DFT results

beta-Si3N4 (P63/m), Pt on Si's site, charge -3, spin 1/2, about C1 symmetry, nucleus: N with 3 Si at 1.70 to 1.82 Å, 3.02 Å from the atom with the most spin by hybrid DFT (HSE06) → a_iso(¹⁴N) 4.42 MHz, ¹⁴N anisotropic hyperfine constant b (A∥ = a + 2b) 0.61 MHz, ¹⁴N quadrupole coupling constant e²qQ/h -2.04 MHz, quadrupole asymmetry parameter 0.15, atomic spin population (Voronoi partitioning) 0.012 electrons, local s-channel spin population (PAW-sphere projection) 0.002 electrons